Calculations on a surface O atom (bonded to Si, and to Si of the adsorbate; 0.4 Å below the adsorbate-free surface's top heavy atom) beside the adsorbed product of the step O-H* + SiH2I2 → O-SiH2I* + HI on amorphous SiO2 surface with OH at an areal density of 4.1 nm⁻² (areal coverage of 0.69 per square nanometer) with PBEsol ΔSCF on r2SCAN+rVV10 geometries (remark: its lab check passed, but had no case like this; one small patch, and a learned potential made the glass; the surface is metastable, as it has a lower form; the product may have lower forms) yield an O 1s binding energy (referenced to the vacuum level of the adsorbate-free surface, calibrated to one measured line) of 538.27 eV and an EB(O 1s) − EB(substrate O 1s) of 0.11 eV.